DFT results

At the RPBE on r²SCAN+rVV10 geometries level, a shorted capacitor of polar (Pca21) Hf0.5Zr0.5O2 (001) between Ti-ended TiN(111) electrodes (8 cation planes thick, ordered alloy, rock-salt TiN strained to fit the film, abrupt single-domain model, polarization counted from cubic fluorite, polarized from bottom to top, with one added H atom between cation planes 1 and 2 from the bottom, one per 79 Å², neutral cell) (remark: not checked against measurements; the defect may be spread over several sites; the film became distorted at an interface) shows a ΔEf(added H), H2 reference at 0 K, uncorrected of 0.25 eV.